Calculated properties

Crystal & Symmetry & Method & Maximum sphere-projected spin moment [Bohr magnetons] \\
\hline
intermetallic Sc$_2$CoZn & P4/mmm & r2SCAN & 1.38 \\